Simulation summary

We ran RPBE//rev-vdW-DF2 on the reaction CH3CHCH2* → CH2CHCH2* + H* on Ir(211) precovered with 3.7 O per nm² (1.09 nm² cell) (remark: not checked against measurements) and found that its reaction energy at infinite separation of the adsorbed species is 0.15 eV.
We ran rev-vdW-DF2//r2SCAN+rVV10 on the reaction HfCl4 → HfCl3* + Cl* at a full inhibitor layer of 1,3-diisopropylimidazol-2-ylidene (bound by IiPr → C9H15N2* + ½ H2; 1.3 per nm²), less one molecule per cell, on bare W(110) slab (in-plane cell area 1.48 nm²) (remark: not checked against measurements) and found that its final-state energy with products adsorbed, relative to reactants at infinite separation is -2.50 eV.
When the decomposition of surface-bound CH$_{3}$C(O)O to surface-bound CH$_{2}$C(O)O and hydrogen adatom on Mo(321) is calculated with optB88-vdW//rev-vdW-DF2 (remark: not checked against measurements), the reaction energy at infinite separation of the adsorbed species is -0.15 eV.
We ran RPBE//rev-vdW-DF2 on the reaction AlBrI* → AlBr* + I* on Al-terminated Al3Ti(110) (remark: this method puts whole depositions too far uphill) and found that its reaction energy at infinite separation of the adsorbed species is 0.18 eV.
When CH$_{2}$NH$_{2}$(a) → CH$_{2}$NH(a) + H(a) on the Si-terminated (10-12) face of TaSi$_{2}$ is calculated with rev-vdW-DF2 (remark: not checked against measurements; the surface itself rearranges), the reaction energy at infinite separation of the adsorbed species is -0.06 eV.
When the etch step (*Si)SiF3 + HF(g) → *SiH + SiF4(g) (HF breaking the last Si-Si back bond; once the site has reacted with 2 F2) on Si(110), with one F on each top Si atom (1.25 nm² cell) is calculated with HSE06-D3(BJ)//r2SCAN+rVV10 with a ωB97M-V cluster correction (remark: not checked against measurements; may include the relief of strain in an etched pit), the reaction energy from separated reactants to separated products is -2.57 eV, the energy of reaction from infinitely separated reactants to surface-bound products prior to desorption is -2.74 eV and the desorption energy E$_{des}$ of the volatile product is 0.17 eV.
We ran ωB97M-V//r2SCAN+rVV10 on the reaction OH* + Hthd → thd* + H2O (Hthd = 2,2,6,6-tetramethyl-3,5-heptanedione (enol)) on amorphous HfO2 with 6.7 OH per nm² (2.39 nm² cell) (remark: not checked against measurements; one patch of a glass that a learned potential made; other bonds change too) and found that its reaction energy from the separated reactants to the separated products is -0.73 eV and its energy required to desorb the gaseous product is 0.88 eV.
When the reaction Ru(tmm)(CO)3* + O* → Ru(tmm)(CO)2* + CO2* on Ru(10-11) (tmm: trimethylenemethane) is calculated with RPBE//rev-vdW-DF2 (remark: this method puts whole depositions too far uphill), the reaction energy at infinite separation of the adsorbed species is 0.68 eV.
When decomposition of adsorbed CH$_{3}$NH$_{2}$ to adsorbed CH$_{3}$ and adsorbed NH$_{2}$ on Al-terminated θ-CuAl$_{2}$(001) is calculated with optB88-vdW//rev-vdW-DF2 (remark: not checked against measurements), the reaction energy at infinite separation of the adsorbed species is -1.07 eV.
We ran optB88-vdW//rev-vdW-DF2 on H atom transfer from adsorbed CH$_{3}$CHCH$_{2}$ to the Si-terminated (112) surface of tetragonal MoSi$_{2}$, leaving CH$_{3}$CHCH* (remark: not checked against measurements) and found that its reaction energy at infinite separation of the adsorbed species is 0.00 eV.
When the reaction Hf(NMe2)4 → C8H23HfN4* + H* (by C-H scission; Hf(NMe2)4 = tetrakis(dimethylamido)hafnium) at a full inhibitor layer of acetic acid (bound by AcOH → C2H3O2* + ½ H2; 6.7 per nm²), less one molecule per cell, on bare Cu(111) (1.48 nm² cell) is calculated with optB88-vdW//r2SCAN+rVV10 (remark: not checked against measurements; a product has no bond to the surface, and might desorb), the final-state energy with products adsorbed, relative to reactants at infinite separation is -0.01 eV.
When Ir(CH$_{2}$CHCH$_{2}$)(ads) → Ir(CH$_{2}$CHCH)(ads) + H(ads) on IrAl(110) with mixed Al/Ir termination is calculated with r2SCAN+rVV10//rev-vdW-DF2 (remark: this method puts whole depositions too far uphill), the reaction energy at infinite separation of the adsorbed species is -0.18 eV.
When the reaction Si-CH3 + H2 → Si-H + CH4 of one molecule with one Si-CH3 bond in Si$_{40}$C$_{44}$H$_{60}$ model of a-SiC:H at 42 at% H (at one 1.88 Å bond picked for a low transition state and for a low product, with the attacked Si bonded to 2 C and 2 Si, and the leaving C to 3 H and 1 Si at angles of 108°, 109° and 114° to the bond) is calculated with r2SCAN+rVV10 (remark: this method missed its lab check on reaction energies; the glass is a bond-switching model), the reaction energy (relative to the gas-phase molecule and pristine glass, by-product in the gas phase, negative if exothermic) is -0.50 eV.
We ran rev-vdW-DF2 on the reaction Si(CH3)2(N(C(CH3)(NCH3))(CH3))* → Si(CH3)(N(C(CH3)(NCH3))(CH3))* + CH3* on Ni(111) (remark: not checked against measurements) and found that its reaction energy at infinite separation of the adsorbed species is 0.01 eV.
When the etch step *AlF3 + *O + HF(g) + HF(g) → *AlF3-F + *O-H + HF(g) (HF splitting its H-F bond over AlF3 and O, with a second HF as the proton's relay) on fluorinated α-Al2O3(1-102), with 8.2 terminal F and 8.2 bridging F per nm² (1.22 nm² slab cell) is calculated with ωB97M-V//r2SCAN+rVV10 (remark: not checked against measurements; the surface is metastable, as it has a lower form), the reaction energy from the separated reactants to the separated products is -1.43 eV.
When the dissociation step *SiFN(CH$_{3}$)$_{2}$ → *N(CH$_{3}$)$_{2}$ + *SiF on the (111) facet of NiSi terminated by both Ni and Si is calculated with r2SCAN+rVV10//rev-vdW-DF2 (remark: not checked against measurements; the surface itself rearranges), the reaction energy at infinite separation of the adsorbed species is -0.19 eV.
When the reaction O-H* + Ru(PhEt)(Et-chd) → O-Ru(Et-chd)(PhEt·H)* (Ru(PhEt)(Et-chd) = (1-ethyl-1,4-cyclohexadiene)(ethylbenzene)ruthenium) on amorphous SiO2 with 4.1 OH per nm² (1.45 nm² cell) is calculated with rev-vdW-DF2//r2SCAN+rVV10 (remark: not checked against measurements; one patch of a glass that a learned potential made; the slab has a lower form), the final-state energy with products adsorbed, relative to reactants at infinite separation is -0.82 eV.
When the reaction Ru(tmm)(CO)3 → Ru(tmm)(CO)2* + CO (Ru(tmm)(CO)3 = tricarbonyl(trimethylenemethane)ruthenium) on amorphous WO$_{3}$ with 4.1 OH/nm² (model of the native oxide on W) (in-plane cell area 1.46 nm²) is calculated with optB88-vdW//r2SCAN+rVV10 (remark: not checked against measurements; one patch of a glass that a learned potential made), the final-state energy with products adsorbed, relative to reactants at infinite separation is 0.40 eV, the reaction energy from the separated reactants to the separated products is 0.56 eV and the energy required to desorb the gaseous product is 0.15 eV.
We ran r2SCAN+rVV10//rev-vdW-DF2 on the reaction tmeda* → CH3N(CH2)CH2CH2N(CH3)CH3* + H* on Co/Si-terminated CoSi(100) (tmeda: tetramethylethylenediamine) (remark: not checked against measurements; the slab's lower magnetic state isn't used) and found that its reaction energy at infinite separation of the adsorbed species is 0.24 eV.
When the reaction SiH$_{2}$I* → SiHI* + H* on Ru/Si-terminated CsCl-type RuSi(110) is calculated with rev-vdW-DF2 (remark: not checked against measurements), the reaction energy at infinite separation of the adsorbed species is 0.25 eV.
When the reaction NH3* + Br* → NH2* + HBr* on Al-terminated Al3Ta(110) is calculated with rev-vdW-DF2 (remark: not checked against measurements), the reaction energy at infinite separation of the adsorbed species is 1.08 eV.
When the reaction N-H* + HfCl4 → N-HfCl3* + HCl at a full inhibitor layer of 1,2-ethanedithiol (bound by ethanedithiol + NH2* → C2H5S2* + NH3; 3.4 per nm²), less one molecule per cell, on a-Si$_{3}$N$_{4}$ with an areal density of 4.3 per nm² for NH$_{2}$ and 4.3 per nm² for NH (in-plane cell area 1.16 nm²) is calculated with rev-vdW-DF2//r2SCAN+rVV10 (remark: not checked against measurements; its edge-sharing tetrahedra may be unusually reactive; one patch of a glass that a learned potential made; other bonds change too; the reference layer relaxed to a lower form; the slab has a lower form), the final-state energy with products adsorbed, relative to reactants at infinite separation is 0.23 eV and the reaction energy from the separated reactants to the separated products is 0.36 eV.
We ran rev-vdW-DF2//r2SCAN+rVV10 on the reaction CH3* + H* → CH2* + H2(g) (elimination from an adsorbed fragment; the group's H leaves with the other site's H) at an atom of a step's edge and the lower terrace's nearest (C-CH3 and Si-H) on 4H-SiC(0001) with single-bilayer steps and hydrogen passivation everywhere but the reaction site (in-plane supercell area 2.62 nm²) (remark: not checked against measurements) and found that its reaction energy to the separated products is 1.82 eV, its energy of reaction to the adsorbed products (desorption not included) is 1.77 eV and its energy of desorption of the gaseous product is 0.05 eV.
We ran rev-vdW-DF2 on the reaction Co(CH3CH(CH2)NC(CH3)NCH(CH3)CH3)(iPr-amd)* → Co(iPr-amd)* + CH3CH(CH2)NC(CH3)NCH(CH3)CH3* on Co(0001) (iPr-amd: N,N'-diisopropylacetamidinate) (remark: this method puts whole depositions too far uphill) and found that its reaction energy at infinite separation of the adsorbed species is -0.18 eV.
When the reaction Mo((CH3)3CN)2(N(CH3)2)2(NH2)* → Mo((CH3)3CN)2(N(CH3)2)(NH2)* + N(CH3)2* on Mo/N-terminated β-Mo2N(001) is calculated with r2SCAN+rVV10//rev-vdW-DF2 (remark: this method puts whole depositions too far uphill), the reaction energy at infinite separation of the adsorbed species is -1.87 eV.
We ran RPBE//rev-vdW-DF2 on the reaction SiN(C(CH3)(NCH3))(CH3)* → Me-amd* + Si* on Si-terminated CoSi2(111) (Me-amd: N,N'-dimethylacetamidinate) (remark: not checked against measurements) and found that its reaction energy at infinite separation of the adsorbed species is 0.79 eV.
We ran rev-vdW-DF2 on the reaction AlH(N(CH3)2)2* → Al(N(CH3)2)2* + H* on Al-terminated γ-TiAl(110) (remark: this method puts whole depositions too far uphill) and found that its reaction energy at infinite separation of the adsorbed species is -0.36 eV.
We ran rev-vdW-DF2 on the dissociation step *Al(CH$_{2}$CHCH$_{2}$)(C$_{2}$H$_{5}$)$_{2}$ → *Al(C$_{2}$H$_{5}$)$_{2}$ + *CH$_{2}$CHCH$_{2}$ on the (110) facet of RhAl terminated by both Al and Rh (remark: this method puts whole depositions too far uphill) and found that its reaction energy at infinite separation of the adsorbed species is -0.35 eV.
We ran RPBE//rev-vdW-DF2 on the reaction NH$_{2}$(a) → NH(a) + H(a) on RhSi(011) in the MnP structure with Si termination (axes b < a < c) (remark: not checked against measurements) and found that its reaction energy at infinite separation of the adsorbed species is 1.38 eV.
We ran RPBE//rev-vdW-DF2 on the reaction Si3H8* + Cl* → SiH3SiH2SiH2* + HCl* on Si-terminated C54-TiSi2(111) precovered with 10.3 Cl per nm² (slab cell with a surface area of 1.36 nm²) (remark: not checked against measurements; the surface itself rearranges; the layer rearranges into a lower form than its reference; an adsorbed state may be short-lived; it may split as it lands; the layer has a lower arrangement that the search missed; may include a further rebuilding of the surface) and found that its reaction energy at infinite separation of the adsorbed species is 1.21 eV.
We ran HSE06-D3(BJ)//r2SCAN+rVV10 on the reaction GaCl3(g) + H* → GaCl2* + HCl(g) (exchange with a surface group; the molecule's Cl atom bonds to the surface group's H atom, and the rest of the molecule stays on the surface) at a surface Al atom on H/AlN(0001) (3/4 ML H, 1.00 nm² supercell) (remark: not checked against measurements; other bonds change too) and found that its reaction energy from separated reactants to separated products is -1.80 eV, its E$_{rxn}$ with the gaseous product still adsorbed, relative to the separated reactants is -2.08 eV and its energy of desorption of the gaseous product is 0.28 eV.